Computed values

We ran HSE06 on a neutral vacant selenium site (site 2 of 3) in Sn2Ge3S2Se3 (space group No. 8) (supercell size: 30 atoms) and found that its calculated HOMO-LUMO gap is 0.000 eV. We ran r²SCAN on Zr2Co12GaSi6 (space group No. 1) (middle impurity pair) and found that its calculated HOMO-LUMO gap is 0.000 eV.